Computed values

WC run on ordered YSb0.25As0.75 (space group Pm-3m, cubic) (remark: doubtful: it includes the strain energy of another functional's geometry) finished: energy of mixing ΔE_mix (reference states: YSb and YAs, both in space group Fm-3m) = 44.93 meV per atom
LAK run on ordered YSb0.5As0.5 (space group P4/mmm, tetragonal) finished: energy of mixing ΔE_mix (reference states: YSb and YAs, both in space group Fm-3m) = 65.27 meV per atom